DFT results

InB5P6 in #189 was studied in PBE+D3(BJ) (remark: doubtful), where its D(E) averaged from about 0.4 eV below to about 0.4 eV above E_F equals 0.065 states/eV per atom.

Th2CoN3 in #71 was studied in DFT-PBEsol, where its D(E) averaged from about 0.4 eV below to about 0.4 eV above E_F equals 0.406 states/eV per atom.

Pt5S4 in #14 was studied in TPSS, where its D(E) averaged from about 0.4 eV below to about 0.4 eV above E_F equals 0.307 states/eV per atom.

Within WC, Y3Sc2InSb6 in #156 is found to have a D(E) averaged from about 0.4 eV below to about 0.4 eV above E_F of 0.344 states/eV per atom.

Within DFT-PBEsol, Si7Ge3Sn4 in #44 (under uniaxial strain of +1.5% in the [010] direction) is found to have a D(E) averaged from about 0.4 eV below to about 0.4 eV above E_F of 0.109 states/eV per atom, a strain energy of 1.547 meV per atom and a uniaxial stress (+ tensile, − compressive) of 1.343 GPa.

Within DFT-PBE, RhIrO4 in #31 is found to have a D(E) averaged from about 0.4 eV below to about 0.4 eV above E_F of 0.510 states/eV per atom.

Within DFT-PBE, RuCo5Cu in P-6m2 (+2.4% shear strain between [0001] and [1-100]) is found to have a D(E) averaged from about 0.4 eV below to about 0.4 eV above E_F of 1.074 states/eV per atom, a degree of spin polarisation around E_F of -37.53 %, a maximum local spin moment of 1.658 μ_B, a strain energy of 1.560 meV per atom and a shearing stress of 1.789 GPa.

Au2CuIn3Sn6 in #156 ((0001) in-plane biaxial strain of +1.6%, no out-of-plane cell relaxation) was studied in PBE+D3, where its D(E) averaged from about 0.4 eV below to about 0.4 eV above E_F equals 0.460 states/eV per atom.

Within DFT-r2SCAN, VRu2TaO8 in Cmm2 is found to have a D(E) averaged from about 0.4 eV below to about 0.4 eV above E_F of 0.396 states/eV per atom.

BaCaMg2Zn2 in #38 (ε_biax = +1% in the (100) plane) was studied in DFT-PBE, where its D(E) averaged from about 0.4 eV below to about 0.4 eV above E_F equals 0.658 states/eV per atom and its average in-plane stress (tensile positive) equals 0.504 GPa.

Within DFT-PBEsol, Si2CGe in Cm (-2.4% biaxial strain in the (010) plane) is found to have a D(E) averaged from about 0.4 eV below to about 0.4 eV above E_F of 0.157 states/eV per atom and an average in-plane stress (tensile positive) of -6.112 GPa.

Nb6CN2 in #149 was studied in LAK, where its D(E) averaged from about 0.4 eV below to about 0.4 eV above E_F equals 0.324 states/eV per atom.